According to r²SCAN, orthorhombic Ru4Nb3Hf in Pmmm has a volume magnetization μ0M of 0.12 T and a P(EF) of 50 %.